Calculated properties

SnNa4O3 (space group Cc) by DFT (PBEsol) => electron effective mass 1.37 m_0
AlCd2Ca2As (space group P-6), (0001) biaxial strain, ε∥ = +1%, ε⊥ = 0 by DFT (PBEsol) => density of states within about 0.4 eV of the Fermi energy 0.295 states/eV per atom, E(ε) − E(0) 1.320 meV/atom, average in-plane stress (tensile positive) 1.098 GPa